First-principles data

Q: What does ωB97X-D3(BJ) give for gaseous Rh(iPr-amd)(C2H4)⁺ (doublet, cation of: (N,N'-diisopropylacetamidinato)(ethylene)rhodium)?
A: The distance from the Rh centre to the nearest ligand N atom is 1.885 Å, the longest Rh–N distance from the central atom to a ligand is 2.040 Å, the distance from the Rh centre to the nearest ligand C atom is 2.165 Å, the longest Rh–C distance from the central atom to a ligand is 2.178 Å, the smallest C2H4-Rh-N angle is 110 degrees and the largest C2H4-Rh-N angle is 176 degrees.